Simulation summary

Task: estimate the ωB97M-V/SMD//B3LYP-D4 result for the third transition state in the aqueous cleavage of the Ge-O bond of Ge(OH)3-OGe(OH)3 (a cluster model of GeO2) by acetic acid (3 further explicit waters, etchant at 1 mol/L, associative path; at this point: Ge-O breaks).
Answer: Ge-O Wiberg bond order (bond to the leaving group) 0.17, intrinsic atomic orbital charge on the central Ge 1.75 e and intrinsic atomic orbital charge on the leaving O -0.83 e

Q: What does PBE0-D3(BJ) on r²SCAN+rVV10 geometries give for one Cl2 molecule in P2O5-SiO2 glass with an atomic ratio Si:P of 8:1 (model composition Si<sub>32</sub>P<sub>4</sub>O<sub>74</sub>) (lowest-energy site in one cell, centered 2.89 Å from the nearest atom of the pristine glass, shortest contact Cl–O 3.06 Å) (remark: not checked against measurements; the glass is a bond-switching model)?
A: The solution energy (from the free gas, negative if bound) is -0.37 eV.